Simulation summary

When ordered Zn<sub>0.25</sub>Cd<sub>0.75</sub>Se<sub>0.25</sub>Te<sub>0.75</sub> in R3m is calculated with PET-OMAD-S (machine-learned potential), the G<sub>VRH</sub> is 14.77 GPa, the modulus of elasticity (Hill average) is 39.76 GPa, the second-order elastic constant C<sub>11</sub> is 63.16 GPa, the second-order elastic constant C<sub>12</sub> is 31.47 GPa, the second-order elastic constant C<sub>13</sub> is 30.27 GPa and the second-order elastic constant C<sub>33</sub> is 78.30 GPa.